DFT results

MoPt2 in #139, on the lattice of TaPt2 by PBEsol → density of states within about 0.2 eV of the Fermi level 0.816 states/eV per atom, mean Fermi velocity 2.161 10⁵ m/s
TiRhAl6 in #123 by rSCAN → density of states within about 0.2 eV of the Fermi level 0.267 states/eV per atom
CoNiCuAl3 in #38 by HSEsol → density of states within about 0.2 eV of the Fermi level 0.310 states/eV per atom
Ti2GaP in Cmcm, on the lattice of Zr2GaP by BEEF-vdW → density of states within about 0.2 eV of the Fermi level 0.799 states/eV per atom
Au3SeF2 in #71 by HISS → density of states within about 0.2 eV of the Fermi level 0.132 states/eV per atom
HfFeNiSi2 in #119 by r²SCAN+SOC → density of states within about 0.2 eV of the Fermi level 0.477 states/eV per atom
Hf2S3 in #166 by r²SCAN+rVV10+SOC → density of states within about 0.2 eV of the Fermi level 0.273 states/eV per atom
fluorite-type cobalt disilicide, +2% biaxial strain in the (001) plane by HSE06 → density of states within about 0.2 eV of the Fermi level 0.264 states/eV per atom, mean Fermi velocity 9.556 10⁵ m/s, energy relative to the unstrained cell 7.050 meV/atom, mean in-plane stress, positive in tension 4.632 GPa
ZrTiSe2Te2 in #10 by HSE06+D3(BJ) → density of states within about 0.2 eV of the Fermi level 0.163 states/eV per atom, shear modulus (Hill average) 29.69 GPa, Young's modulus (Hill average) 70.73 GPa, Poisson's ratio (Hill average) 0.191
Zr2CAs in #160, on the lattice of Ti2CAs by TPSS → density of states within about 0.2 eV of the Fermi level 0.539 states/eV per atom, mean Fermi velocity 4.494 10⁵ m/s
Nb2GaP in #166, on the lattice of Zr2GaP by r2SCAN → density of states within about 0.2 eV of the Fermi level 0.667 states/eV per atom, mean Fermi velocity 3.742 10⁵ m/s, Drude plasma energy (mean over directions) 4.119 eV, Drude plasma energy (in the basal plane) 4.121 eV, Drude plasma energy (along c) 4.116 eV, resistivity times mean free path, ρλ (mean over directions) 11.94 10⁻¹⁶ Ω m²
Ni3Ag2Bi in #187 by LDA → density of states within about 0.2 eV of the Fermi level 0.825 states/eV per atom
TiIr in #65, +1.5% biaxial strain in the (001) plane, other dimensions held by optB86b-vdW → density of states within about 0.2 eV of the Fermi level 0.816 states/eV per atom, mean Fermi velocity 3.444 10⁵ m/s, energy relative to the unstrained cell 10.75 meV/atom, mean in-plane stress, positive in tension 7.735 GPa
Ti7Cr in #65 by r2SCAN → density of states within about 0.2 eV of the Fermi level 1.323 states/eV per atom
As4Te3 in R-3m by HSE06 → density of states within about 0.2 eV of the Fermi level 0.072 states/eV per atom
Ti3NbC2N2 in #99, on the lattice of Ti3VC2N2 by MS1 → density of states within about 0.2 eV of the Fermi level 0.345 states/eV per atom